{"formula": "tetragonal BaCuGaP₂", "sg": "I-4m2", "case": "cadmium at the gallium position, 1 in 5", "xc": "PBE", "substitution energy [eV]": 0.37}
{"formula": "monoclinic NbTe₂", "sg": "C2/m", "case": "tantalum at the niobium position (site 1 of 2), 1 in 9", "xc": "PBE+D3(BJ)", "substitution energy [eV]": 0.35}
{"formula": "cubic B₆Ce", "sg": "Pm-3m", "case": "neodymium at the cerium position, 1 in 4", "xc": "MACE-MPA-0 (machine-learned potential)", "substitution energy [eV]": 0.34}
{"formula": "trigonal NbSe₂Te₂W", "sg": "P3m1", "case": "iodine at the tellurium position (next to 3 Nb), 1 in 8", "xc": "optB88-vdW", "remark": "doubtful: it includes the strain energy of another functional's geometry", "substitution energy [eV]": -0.84}
{"formula": "TlAg2I3", "sg": "Cmcm", "case": "Cl substituting for I (2-fold site), 1 in 12", "xc": "PBEsol", "substitution energy [eV]": -0.18}
{"formula": "cubic H₇OZr₄", "sg": "P-43m", "case": "hafnium at the zirconium position, 1 in 8", "xc": "r2SCAN", "remark": "doubtful: it includes the strain energy of another functional's geometry", "substitution energy [eV]": 0.25}
{"formula": "monoclinic GaInP₂", "sg": "Cm", "case": "selenium at the phosphorus position (site 2 of 6), 1 in 18", "xc": "MACE-MPA-0 (machine-learned potential)", "substitution energy [eV]": 0.01}
{"formula": "Ge3Si5", "sg": "Pm", "case": "Sb substituting for Ge (site 2 of 3), 1 in 12", "xc": "r2SCAN", "remark": "doubtful", "substitution energy [eV]": 1.00}
{"formula": "InGa3Te2S2", "sg": "P3m1", "case": "I substituting for Te (site 2 of 2), 1 in 8", "xc": "PBE+D3(BJ)", "remark": "doubtful", "substitution energy [eV]": 0.09}
{"formula": "tetragonal CdGa₂GeN₄", "sg": "I-4", "case": "silver at the cadmium position, under +1.5% of biaxial strain in the (001) plane, 1 in 4", "xc": "LDA", "remark": "doubtful: it includes the strain energy of another functional's geometry", "substitution energy [eV]": 2.28}
{"formula": "hexagonal SSeTi", "sg": "P-6m2", "case": "bromine at the selenium position, 1 in 8", "xc": "PBE+D3(BJ)", "substitution energy [eV]": -0.80}
{"formula": "hexagonal S₂Te₂VW", "sg": "P-6m2", "case": "bromine at the tellurium position, 1 in 8", "xc": "r2SCAN+rVV10", "remark": "doubtful: it includes the strain energy of another functional's geometry", "substitution energy [eV]": -1.18}
{"formula": "rhombohedral Al₂NbRu₄Ti", "sg": "R-3m", "case": "molybdenum at the niobium position, 1 in 4", "xc": "r2SCAN", "substitution energy [eV]": 0.72}
{"formula": "HfOs", "sg": "R-3m", "case": "Zr substituting for Hf, under +2% of biaxial strain in the (111) plane, 1 in 16", "xc": "PET-OMat-S (machine-learned potential)", "substitution energy [eV]": 0.28}
{"formula": "SnSSe", "sg": "Cm", "case": "Br substituting for Se (site 4 of 4), 1 in 8", "xc": "PET-OMat-S (machine-learned potential)", "remark": "doubtful: it includes the strain energy of another functional's geometry", "substitution energy [eV]": -0.41}
{"formula": "orthorhombic AgAu₇In₃Ni₅", "sg": "Amm2", "case": "arsenic at the indium position (next to 10 Au and 2 Ni), 1 in 6", "xc": "PBE", "remark": "doubtful: it includes the strain energy of another functional's geometry", "substitution energy [eV]": 1.03}